Computed values

α-Al2O3 (R-3c), Ga on Al's site next to La on Al's site, charge +1, spin 1/2, about C1 symmetry
functional: r²SCAN on HSE06 geometries
total net spin on aluminum atoms: -0.01 electrons
total net spin on gallium atoms: -0.01 electrons
total net spin on lanthanum atoms: 0.03 electrons
total net spin on oxygen atoms: 0.99 electrons

monoclinic hafnium dioxide, Al–Cu defect pair (Al_{Hf}–Cu_{i}), defect charge -1, electron spin 1/2, point symmetry ~C1
functional: r²SCAN on HSE06 geometries
remark: this charge is never the stable one
total net spin on aluminum atoms: 0.00 electrons
total net spin on copper atoms: 0.26 electrons
total net spin on hafnium atoms: 0.37 electrons
total net spin on oxygen atoms: 0.37 electrons